First-principles data

With optB88-vdW//rev-vdW-DF2, we obtain for the reaction Ru(CH3)(CO)2* → Ru(CO)2* + CH3* on Ru(0001) (remark: the same calculation in rev-vdW-DF2 missed its lab check; no saddle, as the path falls straight to the products) an E_max(proposed path) − E(adsorbed reactant) of 0.55 eV.
Calculations on the reaction AlHCl2* → AlHCl* + Cl* on Mo(110) with rev-vdW-DF2 (remark: this method missed its lab check; no saddle was found on the path) yield an E_max(proposed path) − E(adsorbed reactant) of 0.00 eV and an apparent activation energy along the proposed path, relative to the reactant in the gas phase of -2.60 eV.